{"compound": "cubic La2O3", "space_group": "Ia-3", "system": "Ca on La's site, site 24d at 0.28 0 0.25", "method": "DFT-HSE06", "(+2/+1) CTL above the VBM [eV]": 0.29, "(+2/+1) CTL below the CBM [eV]": 4.65, "(+1/-1) CTL above the VBM [eV]": 1.01, "(+1/-1) CTL below the CBM [eV]": 3.93}
{"compound": "Ba2OTe", "space_group": "No. 129", "system": "tellurium self-interstitial (Te(i))", "method": "r2SCAN+rVV10 with HSE06 band edges", "(+2/+1) CTL above the VBM [eV]": 0.40, "(+2/+1) CTL below the CBM [eV]": 2.21, "(+1/0) CTL above the VBM [eV]": 0.63, "(+1/0) CTL below the CBM [eV]": 1.98, "(0/-1) CTL above the VBM [eV]": 2.30, "(0/-1) CTL below the CBM [eV]": 0.31}
{"compound": "10H-ZnS", "space_group": "No. 186", "system": "nitrogen substituting for sulfur (N(S)), 2b site (1/3, 2/3, 0.88)", "method": "DFT-HSE06", "remark": "further charges may be stable", "(+1/-1) CTL above the VBM [eV]": 0.25, "(+1/-1) CTL below the CBM [eV]": 3.13}
{"compound": "TiSi2O6", "space_group": "No. 15", "system": "nitrogen substituting for oxygen (N(O)), 8f (0.12, 0.07, 0.63)", "method": "DFT-HSE06", "remark": "further charges may be stable", "(+3/+2) CTL above the VBM [eV]": 1.43, "(+3/+2) CTL below the CBM [eV]": 3.78, "(+2/0) CTL above the VBM [eV]": 1.66, "(+2/0) CTL below the CBM [eV]": 3.55, "(0/-1) CTL above the VBM [eV]": 2.39, "(0/-1) CTL below the CBM [eV]": 2.82}